| compound | symmetry | case | method | remark | principal ¹⁷O hyperfine value (smallest in size) [MHz] | principal ¹⁷O hyperfine value (middle in size) [MHz] | principal ¹⁷O hyperfine value (largest in size) [MHz] | core-polarization part of the isotropic ¹⁷O hyperfine coupling [MHz] |
|---|---|---|---|---|---|---|---|---|
| α-quartz SiO2 | P3221 | Os on Si's site, charge +1, spin 1/2, about C2 symmetry, nucleus: O with 1 Si at 1.67 Å and 1 Os at 1.83 Å, 1.83 Å from the atom with the most spin, mean of 2 alike | HSE06 hybrid DFT | - | 6.23 | 13.4 | -43.6 | 11.1 |
| wurtzite zinc monoxide | P6_3mc | silicon-vacancy pair (Si_Zn–Va_Zn), charge +2, spin 1, about Cs symmetry, nucleus: O with 3 Zn at 2.00 to 2.01 Å, with the most spin, mean of 2 alike | HSE06 hybrid DFT | - | 35.9 | 36.1 | -153 | 54.2 |
| HfZrO4 (hafnium zirconate) | Pc | iron on the hafnium site, polar orthorhombic phase, Hf and Zr in alternate (001) planes, charge 0, spin 3, about C1 symmetry, nucleus: O with 1 Fe at 2.08 Å, 2 Zr at 2.11 to 2.24 Å and 1 Hf at 2.23 Å, 2.08 Å from the atom with the most spin | HSE06 hybrid DFT | a lower, rearranged state exists | -5.46 | -6.09 | -13.2 | 2.22 |
| monoclinic hafnium(IV) oxide | - | carbon-silicon pair (C_O–Si_Hf), charge +1, spin 1/2, on the O site with 4 Hf at a mean 2.20 Å, about C1 symmetry, nucleus: O with 3 Hf at 2.01 to 2.13 Å, 3.13 Å from the atom with the most spin | HSE06 hybrid DFT | this charge is never the stable one | -1.59 | -1.68 | -7.37 | 1.35 |